Computed values

HfTaNbC3 (P3m1), on the lattice of VTaNbC3 by DFT-LDA => density of states within about 0.2 eV of the Fermi level 0.254 states/eV per atom
RbAu (Pm-3m) by PET-OMat-S (machine-learned potential) => bulk modulus 12 GPa
Ba4HfZrTi2O12 (Amm2, orthorhombic), ε_biax = +1% in the (100) plane by DFT (PBE) => calculated smallest direct gap 2.413 eV
Al2PAs (R3m, rhombohedral), +1% (0001) biaxial strain, out-of-plane dimension fixed by GFN1-xTB (tight binding) => energy relative to the unstrained cell 2.185 meV/atom, mean in-plane stress, positive in tension 1.585 GPa